At the r²SCAN+rVV10 level, Rb3TlNp2Te6 (space group C2/m) shows a site moments (Tl) of -0.06 μB and a site moments (Np) of 3.53 μB.
At the r²SCAN+U level, BaNiMo2O8 (space group R-3) shows a site moments (Ni) of 1.71 μB.
At the r2SCAN level, LiMnNpS4 (space group C2/c) shows a site moments (Mn) of 3.77 μB and a site moments (Np) of 2.94 μB.
According to r2SCAN, La8Ni2Ru (space group C2/m) has a site moments (Ru) of 0.06 μB.
At the r²SCAN+U level, Ra3Mn2IrO9 (space group R-3m) shows a site moments (Mn) of 3.27 μB and a site moments (Ir) of -0.92 μB.
At the r2SCAN level, Ti2FeRu (space group P4/mmm) shows a site moments (Ti) of -0.35 μB, a site moments (Fe) of 1.20 μB and a site moments (Ru) of 0.05 μB.
At the r2SCAN level, ScTa2(P2O7)3 (space group P2_1/c) shows a site moments (Ta) of 0.20 μB.
At the r²SCAN+U level, Ra2MnB6O12 (space group R-3) shows a site moments (Mn) of 4.33 μB.
At the r2SCAN level, Li3Pu3VS8 (space group R-3m) shows a site moments (Pu) of 4.51 μB and a site moments (V) of 1.77 μB.
According to r2SCAN, Fe3Pt (space group I4/mmm) has a site moments (Pt) of 0.44 μB. As measured, Fe3Pt (Cu3Au type, Pm-3m) has an ordered moment of 0.5 μB (for Pt, 4.2 K, atomically ordered).
According to r²SCAN+rVV10, Pd2Br5Cl (space group Amm2) has a site moments (Pd) of 0.50 μB and a site moments (Cl) of 0.12 μB.
According to r²SCAN+U, Na3CeBr6 (space group C2) has a site moments (Ce) of 1.01 μB.
At the r²SCAN+rVV10 level, Rb4VS4 (space group P4_2/nmc) shows a site moments (V) of 0.88 μB.
According to r²SCAN+U+rVV10, Rb3K3FeBr8 (space group C2/m) has a site moments (Fe) of 3.69 μB.
At the r²SCAN+U level, TlMn3(CO3)4 (space group R32) shows a site moments (Tl) of -0.20 μB and a site moments (Mn) of 4.20 μB.
At the r²SCAN+U+rVV10 level, KCdFe2Br8 (space group C2/m) shows a site moments (Fe) of 3.72 μB.